First-principles data

Formula & System & Method & Remark & Result \\
\hline
gas-phase reaction RuI3 + NH3 → RuI2(NH2) + HI & - & r2SCAN-D4//PBE0-D3(BJ) & not checked against measurements; the saddle lies below the separated products; the products need a change of spin; the barrier from the reactants' complex may be much higher & activation enthalpy at 298 K (one step, from separated reactants) 79.7 kJ/mol \\
monoclinic (P21/c) Hf0.5Zr0.5O2 with Ba on 3.12% of the cation sites and compensating vacancies on 1.56% of the O sites & clamped to the polar phase's (001) plane at -1% biaxial strain, in its own lowest orientation, one quasi-random Zr16Hf15BaO63 cell & r2SCAN+rVV10 & - & effective coordination number of O 3.3; mean bond length of O 2.123 Å \\
gas-phase protolysis Ru(C2H5)Cp(CO)2 + CH3CH(CH3)OH → Ru(CH3CH(CH3)O)Cp(CO)2 + C2H6 & - & transition-state theory with Eckart tunneling on PW6B95-D3(BJ)//ωB97X-D3(BJ) & the same calculation in ωB97M-V missed its lab check on rates & log10 of the rate constant in cm³ molecule⁻¹ s⁻¹ (100 °C, high-pressure limit) -44.9; log10 of the rate constant in cm³ molecule⁻¹ s⁻¹ (200 °C, high-pressure limit) -38.9; log10 of the rate constant in cm³ molecule⁻¹ s⁻¹ (300 °C, high-pressure limit) -34.9; log10 of the rate constant in cm³ molecule⁻¹ s⁻¹ (400 °C, high-pressure limit) -32.0 \\
an isolated pair of neutral P and W atoms & lowest electronic state found, head-on collision, by centre-of-mass energy & scalar-relativistic Hartree-Fock & not checked against measurements & distance of closest approach (at 1000 eV) 0.572 Å; distance of closest approach (at 3000 eV) 0.4026 Å \\